Simulation summary

1. monoclinic AuCuCs2S2 (space group C2/m, no. 12): HSE06 computed energy gap 2.63 eV
2. 1T-MnO2 (space group P-3m1): HSE06 computed energy gap 3.38 eV; vs expt.: MnO2 (β): band gap = 0.26 eV (thermal gap from intrinsic conduction, intrinsic conductivity vs temperature)
3. Cs2SnI4 (space group I4/mmm): DD-r2SCANH with spin-orbit coupling computed energy gap 1.24 eV
4. rhombohedral Ga4B9N9S4 (space group R-3m, no. 166): HSE06 computed energy gap 2.41 eV
5. rhombohedral CoFe3Lu2 (space group R-3m, no. 166): r²SCAN computed energy gap 0.00 eV
6. YbHf2O4S (space group Cmcm): HSE06 computed energy gap 1.64 eV
7. rhombohedral Na2SeI6 (space group R-3, no. 148): HSE06 computed energy gap 2.33 eV
8. orthorhombic Fe2C (space group Pnnm, no. 58): GGA-PBE computed energy gap 0.00 eV
9. cubic PbIrLiH6 (space group F-43m, no. 216): HSE06 computed energy gap 2.80 eV
10. geikielite (TiMgO3) (space group R-3, no. 148): evGW0 computed energy gap 6.43 eV; vs expt.: band gap = 3.7 eV (298 K)
11. monoclinic BiPbO2F (space group Pm, no. 6): HSE06 computed energy gap 3.26 eV
12. monoclinic LuTlNa2O4 (space group P2/m, no. 10): HSE06 computed energy gap 2.55 eV